First-principles data

1. barium indium oxide (Ima2, No. 46): optB88-vdW average electron effective mass 0.25 m_0
2. Li2ScTaTe4 (P2/m, No. 10): PBEsol DOS near E_F (about ±0.2 eV) 0.497 states/eV per atom
3. AgIn4AuSn4 (C2, No. 5), biaxial ε_∥ = +0.8%, (010) plane: PBEsol longest Ag–neighbour distance in the first coordination sphere 2.882 angstrom, ε_⊥ (normal to the (010) plane) -0.884 %
4. BaCoP (P213, No. 198): PBE a-axis lattice constant 6.309 angstrom
5. zirconium(IV) silicate (I41/amd, No. 141): PBE average electron effective mass 3.10 m_0
6. MoSi2-type AlAu2 (I4/mmm, No. 139): AM05 (remark: without LO-TO splitting) highest optical phonon frequency at Γ 219 cm-1
7. Li2NbOsO6 (R3, No. 146), biaxial ε_∥ = -2.4%, (0001) plane: SevenNet-0 (machine-learned potential) strain energy E_s 6.499 meV atom⁻¹, average of the two in-plane principal stresses (tension taken as positive) -4.133 GPa
8. titanium(III) nitride, biaxial ε_∥ = +2.25%, (001) plane: PET-OMAD-S (machine-learned potential) wavenumber of the lowest-lying optical phonon at the Brillouin zone centre (negative if imaginary) 471.6 cm-1